At the r²SCAN+rVV10 level, TlCu2Br3 (Cmcm) shows a volume per atom of 26.0 Å3/atom.

According to DFT-r2SCAN, Ni2RhSe4 (Imma) has a Drude plasma energy ħΩ_p of 2.78 eV, an rms Fermi velocity ⟨v_F²⟩^(1/2) of 3.40 ×10⁵ m/s, an interconnect figure of merit ρλ of 23.2 ×10⁻¹⁶ Ω m², a minimum unscreened plasma frequency of 2.52 eV, a maximum plasma frequency of 3.22 eV and a ρ × λ (best axis) of 17.6 ×10⁻¹⁶ Ω m².